- PbSnTe₃ in R3m: rev-vdW-DF2 electronic density of states near the Fermi level (within about 0.2 eV) 0.541 states/eV per atom
- CaCd₂ in I4/mmm: GGA-PBEsol electronic density of states near the Fermi level (within about 0.2 eV) 0.421 states/eV per atom, ⟨vF⟩ 7.896 10⁵ m/s
- VSn₂S₆ in P3̄m1: rev-vdW-DF2 (remark: doubtful: the average over energy may be far from the value at the Fermi level itself, and can even change the other way) electronic density of states near the Fermi level (within about 0.2 eV) 0.329 states/eV per atom
- Pb₂ZrNbO₆ in P4/mmm, under uniaxial strain of +1.2% in the [100] direction: GGA-PBEsol electronic density of states near the Fermi level (within about 0.2 eV) 0.403 states/eV per atom, strain energy per atom 0.266 meV atom⁻¹, uniaxial normal stress (compression negative) 0.842 GPa
- LiMgSb in P4/nmm: r2SCAN meta-GGA electronic density of states near the Fermi level (within about 0.2 eV) 0.131 states/eV per atom, Hill-averaged shear modulus GH 28.35 GPa, Young's modulus (Voigt–Reuss–Hill average) 69.64 GPa, c11 87.74 GPa, c12 24.36 GPa, c13 21.40 GPa
- ZrPt₂NiGe₄ in Pm: r2SCAN meta-GGA electronic density of states near the Fermi level (within about 0.2 eV) 0.467 states/eV per atom
- IrCuAl6 in P-6m2, at 2.5 GPa: RPBE electronic density of states near the Fermi level (within about 0.2 eV) 0.336 states/eV per atom
- CeAuSn in P6₃mc: r2SCAN meta-GGA electronic density of states near the Fermi level (within about 0.2 eV) 0.667 states/eV per atom, spin polarization around the Fermi energy 88.22 %, largest atomic spin magnetic moment 0.956 μB